DFT results

YPtCuGa2 in P4/nmm, Au substituting for Pt, 1 in 6
functional: r2SCAN+SOC
density of states within about 0.4 eV of the Fermi energy: 0.452 states/eV per atom

SrAuP in I4₁md, (100) face, t_film = 8.5 Å
functional: r2SCAN
vacuum work function: 3.2 eV

HfZrCu₆ in R3̄, (112̄0) face, t_film = 3.7 Å
functional: r2SCAN+D3(BJ)-ATM
density of states within about 0.2 eV of the Fermi energy: 0.855 states/eV per atom

MnFeNi₆ in P4/mmm, neutral point defect V_Ni (next to 4 Fe and 8 Ni), cell size N_atoms = 32
functional: r2SCAN
density of states within about 0.4 eV of the Fermi energy: 0.539 states/eV per atom
spin polarisation near the Fermi level: -42.43 %
total spin magnetic moment of the cell: 42.01 μ_B
maximum atom-resolved spin moment: 3.610 μ_B

ScInN2 in P3m1, (11-20) surface, 5.3 Å film
functional: r2SCAN
valence band maximum below the vacuum level: 4.5 eV

HfTaCN in P3m1
functional: PBEsol
density of states within about 0.4 eV of the Fermi energy: 0.200 states/eV per atom

Ga₂PbBr₆ in R3
functional: rev-vdW-DF2
conduction-band effective mass: 0.47 m₀

Sr₂MnS₂F₂ in P4̄m2, point defect Cr_Mn, substituted fraction x = 1/4
functional: HSE06
calculated ε(lowest unoccupied) − ε(highest occupied): 2.028 eV
total spin magnetic moment of the cell: 1 μ_B
maximum atom-resolved spin moment: 4.381 μ_B

Ti2NbC2N in I4mm
functional: PBEsol
remark: without LO-TO splitting
highest-frequency Γ mode without LO–TO splitting: 657 1/cm

Ca2PdCuAl4 in Amm2
functional: r2SCAN+SOC
calculated VBM–CBM gap: 0.0 eV

SnGeSSe₃ in P2₁/m, sheet, 1-layer slab
functional: r2SCAN+D3(BJ)
calculated minimum direct band gap: 0.698 eV

YCu₇O₁₂ in Im3̄, neutral point defect V_O, cell size N_atoms = 40
functional: r2SCAN
average outward breathing displacement of the defect's nearest neighbours: 0.009 Å
largest displacement magnitude among host-lattice atoms: 0.219 Å